Calculations on ZnPtTi in P4/nmm, no. 129 with HISS yield a density of states within about 0.2 eV of the Fermi level of 0.292 states/eV per atom.